Calculated properties

crystal; symmetry; functional; result
NaSnF3; P63mc; r2SCAN meta-GGA; bulk modulus 22 GPa
La2 N5 Nb1 Si1; Ima2; r2SCAN meta-GGA; formation energy -1.5 eV per atom